A surface Ru atom (bonded to 9 Ru, and to 2 C of the adsorbate; level with the adsorbate-free surface's top heavy atom; one of 2 alike) beside the adsorbed product of the step aniline → NHPh* + H* (aniline dissociates at a bond to H) on bare (0001)-oriented ruthenium surface (surface coverage 0.99 nm⁻²) was studied in RPBE ΔSCF on r2SCAN+rVV10 geometries (remark: its lab check passed, but had no case like this; the product may have lower forms), where its Ru 3d5/2 core-level binding energy (CLBE, Fermi-level reference, aligned to one measured peak) equals 279.74 eV and its ΔE_B(Ru 3d5/2) relative to the substrate line equals -0.25 eV.
A surface Ru atom (bonded to H, 6 Al and 4 Ru; level with the adsorbate-free surface's top heavy atom; one of 2 alike) beside intact adsorbed Zr(NMe2)4 on bare RuAl(110) (coverage 1.00 per nm²) was studied in RPBE ΔSCF on r2SCAN+rVV10 geometries (remark: its lab check passed, but had no case like this; its calibration, in a metal, may not carry over), where its Ru 3d5/2 core-level binding energy (CLBE, Fermi-level reference, aligned to one measured peak) equals 278.58 eV.